First-principles data

At the DFT (r2SCAN) level, Mg$_4$ZrSnO$_8$ [P2/m] ((001) in-plane biaxial strain of +4.5%) shows an energy relative to the unstrained cell of 34.49 meV/atom and a mean in-plane stress, positive in tension of 9.599 GPa.

According to DFT-LDA, chalcopyrite silver aluminum telluride (uniaxial strain ∥ [100]: -1.5%) has an energy relative to the unstrained cell of 0.700 meV/atom and a uniaxial stress, positive in tension of -0.505 GPa.

At the SevenNet-l3i5+D3(BJ) (machine-learned potential) level, ZnSiO$_3$ (zinc metasilicate) [Imm2] (uniaxial strain ∥ [100]: +1.2%) shows an energy relative to the unstrained cell of 1.425 meV/atom and a uniaxial stress, positive in tension of 4.273 GPa.

According to revPBE+D3(BJ), InAlO3 [R32] (+1% biaxial strain in the (0001) plane, other dimensions held) has an energy relative to the unstrained cell of 3.448 meV/atom and a mean in-plane stress, positive in tension of 4.920 GPa.